atomic H adsorbed on Ir(211) precovered with 1.6 (MeCp) per nm² (1.82 nm² cell) was studied in optB88-vdW//rev-vdW-DF2 (remark: the same calculation in rev-vdW-DF2 missed its lab check on clean surfaces), where its energy of formation from H2(g) equals -0.71 eV.
Within HISS, interstitial O in amorphous InGaZnO4 of low density (5.53 g/cm³) (at a site where it rests at charge 0 as a peroxide ion, with O bonded to Ga at 1.86 Å, and O bonded to Zn at 2.12 Å, Zn at 2.14 Å, In at 2.22 Å, Fermi level at the conduction band minimum, against ½O2) (remark: a learned potential made the glass; not checked against measurements, and a related check on crystals missed; one site in one model; a lower form exists) is found to have a defect formation energy, q = -2 of -1.80 eV.
CH2CH2OH adsorbed on CH2CHCH2-precovered Rh(111) with 3.0 CH2CHCH2 per nm² (1.01 nm² cell) was studied in rev-vdW-DF2 (remark: this method missed its lab check on clean surfaces), where its formation energy relative to CH4(g), H2O(g) and H2(g) equals 1.77 eV and its adsorption energy relative to that on the clean surface (positive = destabilized) equals 0.38 eV.
Within HISS, interstitial O at the interface between SiO2 and Si0.5Ge0.5(001) strained to the Si lattice (0.8 Å into the Si0.5Ge0.5 from interface 2, bonded to 2 Si at charge 0, bonded to 2 Si at charge -2, Fermi level at the VBM of Si0.5Ge0.5, against O2 molecules) (remark: one site in one model; its rebonding leaves an atom further out short of a bond; its depth differs with its charge; not checked against measurements) is found to have a formation energy (q = -1) of -1.34 eV and a formation energy (q = -2) of -0.27 eV.